Computed values

OH-terminated amorphous HfO2 (6.7 OH/nm²), reaction O-H* + ZrCp(NMe2)3 → O-Zr(C5H5)(NMe2)2* + HNMe2 (first ligand exchange), 1.19 nm² cell; HSE06-D3(BJ)//r2SCAN+rVV10 (remark: not checked against measurements; one patch of a glass that a learned potential made); adsorption energy before reaction (negative if bound) -1.65 eV; reaction energy (from the separated reactants to the separated products, at the best site found) -2.11 eV
Ge(111), with one H on each top Ge atom, reaction Ge-H* + MoO2Cl2 → Ge-MoO2Cl* + HCl (ligand exchange on a hydrogen-ended surface), 1.25 nm² cell; r2SCAN+rVV10 (remark: not checked against measurements); adsorption energy before reaction (negative if bound) -0.32 eV; reaction energy (from the separated reactants to the separated products) 0.46 eV; reaction energy (from the separated reactants to the adsorbed products, before desorption) 0.39 eV; desorption energy of the gaseous product 0.07 eV
H-terminated Si(001)-(2×1) with rebonded SB steps, reaction BH3(g) + H* → BH2* + H2(g) (exchange with a surface group; the two bonds swap partners) at a surface Si atom that is rebonded to a step, 4.73 nm² cell; ωB97M-V//r2SCAN+rVV10 (remark: not checked against measurements); adsorption energy before reaction (negative if bound) -0.65 eV
otherwise H-saturated Si(001)(2×1), reaction SiHCl3(g) → SiHCl2* + Cl* (dissociative adsorption; SiHCl2 goes to the Ge atom and Cl to the Si atom) at the two atoms of one dimer (bare Si and bare Ge), 2.36 nm² cell; ωB97M-V//r2SCAN+rVV10 (remark: not checked against measurements); adsorption energy before reaction (negative if bound) -0.52 eV; reaction energy (from the separated reactants to the product) -2.35 eV
H-precovered 4H-SiC(0001) surface with bilayer steps, bare only where the reaction needs open sites, reaction SiH3Cl(g) → SiH3* + Cl* (dissociative adsorption; SiH3 goes to the C atom and Cl to the Si atom) at an atom of a step's edge and the lower terrace's nearest (bare C and bare Si), 2.62 nm² cell; RPBE//r2SCAN+rVV10 (remark: not checked against measurements); adsorption energy before reaction (negative if bound) 0.15 eV; reaction energy (from the separated reactants to the product) -1.85 eV
α-cristobalite SiO2(101) with 4.9 Si-CH3 per nm², etch step (*O)3Si(CH3) + H2O(g) → (*O)3Si(OH) + CH4(g) (H2O replacing CH3), 1.63 nm² cell; HSE06-D3(BJ)//r2SCAN+rVV10 (remark: not checked against measurements); adsorption energy before reaction (negative if bound) -0.32 eV; reaction energy (from the separated reactants to the separated products) -1.09 eV; reaction energy (from the separated reactants to the adsorbed products, before desorption) -1.19 eV; desorption energy of the gaseous product 0.10 eV
AlN (10-10) surface, NH2:Al = 1:1 and H:N = 1:1 in the top layer, NH2 on Al and H on N, reaction N-H* + Hf(NMe2)4 → N-Hf(NMe2)3* + HNMe2 (first ligand exchange), 0.93 nm² cell; rev-vdW-DF2//r2SCAN+rVV10 (remark: not checked against measurements); adsorption energy before reaction (negative if bound) -0.82 eV; reaction energy (from the separated reactants to the separated products) -0.56 eV; reaction energy (from the separated reactants to the separated products, at the best site found) -0.67 eV; reaction energy (from the separated reactants to the adsorbed products, before desorption) -0.84 eV; desorption energy of the gaseous product 0.28 eV
amorphous InGaZnO4 surface with 6.9 OH nm⁻², etch step *In + *OH + HBr(g) → *In-Br + H2O(g) (HBr turning OH into H2O, with its Br going to In), 1.16 nm² cell; ωB97M-V//r2SCAN+rVV10 (remark: not checked against measurements; one patch of a glass that a learned potential made; the surface is metastable, as it has a lower form); adsorption energy before reaction (negative if bound) -0.36 eV; reaction energy (from the separated reactants to the separated products) -1.28 eV; reaction energy (from the separated reactants to the adsorbed products, before desorption) -1.64 eV; desorption energy of the gaseous product 0.35 eV
β-Si3N4(0001) with 6.0 NH2 and 6.0 NH per nm², reaction N-SiCl3* + H → N-SiCl2* + HCl (ligand's removal by a hydrogen atom; following N-H* + SiCl4 → N-SiCl3* + HCl; the grafted Si is bonded to one NH of the surface), 1.50 nm² cell; rev-vdW-DF2//r2SCAN+rVV10 (remark: not checked against measurements); adsorption energy before reaction (negative if bound) -0.12 eV; reaction energy (from the separated reactants to the separated products) 0.02 eV; reaction energy (from the separated reactants to the adsorbed products, before desorption) -0.11 eV; desorption energy of the gaseous product 0.13 eV
bare Ti(0001), etch step NF3(g) → 3 F (each on 3 Ti) + N (on 3 Ti) (NF3 breaking its N-F bond), 1.19 nm² cell; r2SCAN+rVV10 (remark: not checked against measurements; r2SCAN+rVV10's magnetism here may be an artefact); adsorption energy before reaction (negative if bound) -0.29 eV; reaction energy (from the separated reactants to the product) -17.82 eV
α-AlF3(01-12) with a single AlF3 ad-unit, ligand transfer F* + BBr3 → Br* + BFBr2, which hands Br to the added Al atom (originally bonded to 5 F), 1.92 nm² cell; RPBE//r2SCAN+rVV10 (remark: not checked against measurements); adsorption energy before reaction (negative if bound) 0.25 eV; reaction energy (from the separated reactants to the separated products) -0.28 eV; reaction energy (from the separated reactants to the adsorbed products, before desorption) -0.02 eV; desorption energy of the gaseous product -0.26 eV
zinc-blende ZnS(110), with one H2S for each top Zn, a third of them split into SH and H, reaction S-H* + SiMe3(NMe2) → S-SiMe3* + HNMe2 (first ligand exchange), 1.22 nm² cell; ωB97M-V//r2SCAN+rVV10 (remark: not checked against measurements; the reference surface relaxed to a lower form); adsorption energy before reaction (negative if bound) -0.56 eV; reaction energy (from the separated reactants to the separated products) 1.36 eV; reaction energy (from the separated reactants to the separated products, at the best site found) -0.44 eV; reaction energy (from the separated reactants to the adsorbed products, before desorption) 0.82 eV; desorption energy of the gaseous product 0.54 eV
GaN(0001), with OH on three in four of the top Ga atoms and H2O on the rest, reaction O-H* + Hf(NMe2)4 → O-Hf(NMe2)3* + HNMe2 (first ligand exchange), 1.05 nm² cell; RPBE//r2SCAN+rVV10 (remark: not checked against measurements; the polar slab has an unscreened field); adsorption energy before reaction (negative if bound) 1.39 eV
fluorinated monoclinic ZrO2(-111), with 18.0 F per nm², etch step *ZrF4 + HCl(g) → *ZrF4-Cl + H (on 1 O) (HCl splitting its H-Cl bond), at a site with one Zr that starts bonded to O at 1.97, O at 1.99, O at 2.24, F at 2.02, F at 2.07, F at 2.16 and F at 2.36 Å, 1.33 nm² cell; HSE06-D3(BJ)//r2SCAN+rVV10 (remark: not checked against measurements; the surface is metastable, as it has a lower form); adsorption energy before reaction (negative if bound) -0.45 eV
hydroxylated (0001) surface of α-Al2O3 with a bridging OH density of 15.3 nm⁻², reaction O-H* + Hf(NEt2)4 → O-Hf(NEt2)3* + HNEt2 (first ligand exchange), 1.37 nm² cell; rev-vdW-DF2//r2SCAN+rVV10 (remark: not checked against measurements); adsorption energy before reaction (negative if bound) -1.01 eV; reaction energy (from the separated reactants to the separated products, at the best site found) -1.70 eV; reaction energy (from the separated reactants to the adsorbed products, before desorption) -0.29 eV